With r²SCAN, we obtain for an O atom (bonded to 3 In and 1 Ga; 3.35 Å from the defect) at an O vacancy holding two H (charge +2; as one H on metal and a hydroxyl; the missing O was bonded to 3 In and 1 Ga; nearest metals In at 2.1 Å, In at 2.2 Å, Ga at 2.3 Å, In at 2.4 Å and Ga at 3.4 Å) in InGaZnO4 in the amorphous state (remark: such values missed their lab check; a learned potential made the glass) a ¹⁷O quadrupolar coupling constant C_Q of -2.12 MHz and an EFG asymmetry parameter η of 0.32.